Computed values

Q: What does RPBE on rescaled PBEsol geometries give for triangular Cu islands of 6 atoms on the (111) surface of copper [Fm-3m] (unreconstructed, one layer high on the crystal's own sites, 6×6 cell, one bounded by A steps (square microfacets) and one by B steps (triangular microfacets)) (remark: not checked against measurements; includes the corners and the periodic images)?
A: The energy of the A-step island relative to the B-step island is 51.0 meV and the [E(A-step island) − E(B-step island)]/(perimeter in atomic spacings) is 4.9 meV.